Computed values

| Compound | Case | Theory | Remark | Core-level C 1s binding energy (from the vacuum level of the adsorbate-free surface, calibrated to one measured line) [eV] |
|---|---|---|---|---|
| a-HfO₂ functionalized with OH at 6.7 groups/nm² | C atom (in a molecule with no bond to the surface; bonded to H, N and C; one of 2 alike) of intact adsorbed pyrrole, adsorbate coverage of 0.84 per nm² | r²SCAN ΔSCF on r²SCAN+rVV10 geometries | its lab check passed, but had no case like this; one small patch, and a learned potential made the glass | 289.89 |